Computed values

Crystal  System  Functional  Remark  Energy to remove that N from the film and insert it into the electrode [eV]
short-circuited NiAl(110)/wurtzite AlN(0001)/NiAl(110) capacitor  8 cation planes thick, CsCl-type NiAl strained to fit the film, abrupt single-domain model, polarized from bottom to top, with one N moved from the film's outermost layer into the electrode at the bottom interface, one per 42 Å², neutral cell  RPBE on r²SCAN+rVV10 geometries  not checked against measurements; the electrode is strained by up to 6.0%; an electrode reconstructed  3.01
slab of hexagonal wurtzite Al0.67Sc0.33N(0001) in contact on both sides with the (0001) surface of short-circuited ruthenium electrodes  8 cation planes thick, ordered alloy with zigzag chains of the rarer cation, hcp Ru strained to fit the film, abrupt single-domain model, polarized from bottom to top, with one N moved from the film's outermost layer into the electrode at the top interface, one per 83 Å², neutral cell  PBEsol with a finer k-mesh on r²SCAN+rVV10 geometries  not checked against measurements  2.73
capacitor at V = 0 (film: wurtzite Al0.67Sc0.33N (0001), both electrodes: RhAl (001) with Rh termination)  8 cation planes thick, ordered alloy with zigzag chains of the rarer cation, CsCl-type RhAl strained to fit the film, abrupt single-domain model, polarized from bottom to top, with one N moved from the film's outermost layer into the electrode at the bottom interface, one per 83 Å², neutral cell  LDA on r²SCAN+rVV10 geometries  not checked against measurements; the electrode is strained by up to 5.3%  3.25
parallel-plate capacitor of wurtzite-type Al0.67Sc0.33N(0001) with both Pt(111) plates grounded  8 cation planes thick, ordered alloy with zigzag chains of the rarer cation, fcc Pt strained to fit the film, abrupt single-domain model, polarized from bottom to top, with one N moved from the film's outermost layer into the electrode at the top interface, one per 55 Å², neutral cell  PBEsol with a finer k-mesh on r²SCAN+rVV10 geometries  not checked against measurements  2.84